DFT results

With r2SCAN, we obtain for a Zn atom (bonded to 4 O; 3.60 Å from the defect) at an O vacancy holding two H (charge 0; as two H on metals; the missing O was bonded to 1 Ga and 3 Zn; nearest metals Ga at 1.8 Å, Zn at 2.1 Å, Zn at 2.2 Å, Zn at 3.1 Å and Zn at 3.2 Å) in amorphous Ga-Zn-O with Ga:Zn = 1:2 (remark: such values missed their lab check; a learned potential made the glass; includes a lasting rearrangement of the glass) a ⁶⁷Zn NMR quadrupolar coupling parameter C_Q of -17.0 MHz and a quadrupolar asymmetry parameter η_Q of 0.34.